Rh8Ge (I4/mmm), +3% biaxial strain in the (110) plane, other dimensions held; HISS; density of states N(E) averaged over approximately E_F ± 0.2 eV: 0.868 states/eV per atom
Co2PtSnGe (Amm2), at 6 GPa; MACE-MPA-0 (machine-learned potential); average volume per atom: 16.4 Å³/atom
SrAg2S2 (I41/amd); PBE0; calculated minimum direct energy gap: 3.750 eV
K2Ge2F4ICl (Pm); PBEsol; average volume per atom: 25.2 Å³/atom
LiIn3Sb2Te2 (P-4m2); PBEsol; calculated electronic band gap: 0.18 eV
Na2SnMoN4 (I-4); PBEsol; bulk modulus: 70 GPa
SrMgAg2In2 (P-3m1), -0.5% biaxial strain in the (0001) plane; HSE06; calculated electronic band gap: 0.00 eV
V4Nb5 (I4/mmm); GAM; density of states N(E) averaged over approximately E_F ± 0.2 eV: 1.583 states/eV per atom